Calculated properties

* interstitial O near the interface of amorphous Al2O3 on amorphous InGa3Zn2O8, 6.9 Å into the amorphous InGa3Zn2O8 from interface 2, bonded to 2 O at charge +2, bonded to 1 Ga + 2 In at charge -2: HISS (remark: one site in one model; shallow levels aren't counted; includes a wider rearrangement of the stack; the defect moves or rebonds away from this site; its depth differs with its charge) stable charge with the Fermi level at the VBM of amorphous InGa3Zn2O8 2 e, stable charge with the Fermi level at the CBM of amorphous InGa3Zn2O8 -2 e
* gaseous AlMe3(CO), name: carbonyltrimethylaluminium: binary-encounter-Bethe (BEB) theory on G0W0 levels//ωB97X-D3(BJ) (remark: this method missed its lab check) peak total electron-impact ionization cross section 16.2 Å²
* a-InGaZnO (In:Ga:Zn = 2:1:3), O atom (neighbours In at 2.07 Å (which has 5 O), In at 2.16 Å (5 O), In at 2.21 Å (6 O), Zn at 2.37 Å (6 O)), sample 2, generated by quenching, no defect introduced, smeared by 1 eV, energy axis anchored to the peak position measured for ZnO: r2SCAN with half a core hole (remark: such values missed their lab check; a learned potential made the glass) onset of the O K-edge absorption (where the cross-section reaches 0.25 Mb) 530.99 eV, centroid of the O K-edge absorption (over 528 to 548 eV) 538.15 eV, peak energy of the O K-edge absorption (1st of 3 peaks) 533.6 eV, peak energy of the O K-edge absorption (2nd of 3 peaks) 536.7 eV, peak energy of the O K-edge absorption (3rd of 3 peaks) 539.2 eV
* reaction Al(EtCp)* → Al* + (EtCp)* on Al/Ru-terminated RuAl(110): r2SCAN+rVV10//rev-vdW-DF2 (remark: the same calculation in rev-vdW-DF2 missed its lab check; the barrier may be too low, as DFT didn't follow the whole path; DFT didn't follow the whole path; the slab's lower magnetic state isn't used) activation barrier from the adsorbed reactant 0.73 eV, energy of the transition state relative to the gas-phase reactant -3.02 eV